Calculations on As on Si's site next to a vacancy of Si in α-quartz SiO2 [P3221] (charge 0, spin 1/2, about C1 symmetry, nucleus: O with 1 O at 1.33 Å, part of the defect and with the most spin) with r2SCAN on HSE06 geometries yield a C_Q(¹⁷O) of 20.1 MHz and a ∫(ρ↑ − ρ↓) dV over the atom's Voronoi cell of 0.709 electrons.

With r2SCAN on HSE06 geometries, we obtain for the H interstitial in monoclinic HfO2 (charge 0, spin 1/2, about C1 symmetry, nucleus: O with 1 H at 1.80 Å and 3 Hf at 2.07 to 2.15 Å, 1.8 Å from the atom with the most spin) (remark: this charge is never the stable one) a C_Q(¹⁷O) of 1.22 MHz and a ∫(ρ↑ − ρ↓) dV over the atom's Voronoi cell of 0.142 electrons.